α-sodium manganese(III) oxide (C2/m) by r2SCAN+U => hydrostatic pressure coefficient of the energy gap -23.2 meV/GPa, calculated ∂Eg/∂(ln V) 2.23 eV, calculated derivative of the smallest direct gap with respect to ln V 2.12 eV, logarithmic derivative of the magnetic moment with respect to volume 0.14, bulk modulus 96.0 GPa
ClGdO₄W (C2/m) by r²SCAN => hydrostatic pressure coefficient of the energy gap 4.2 meV/GPa, calculated ∂Eg/∂(ln V) -0.31 eV, logarithmic derivative of the magnetic moment with respect to volume 0.01, bulk modulus 73.8 GPa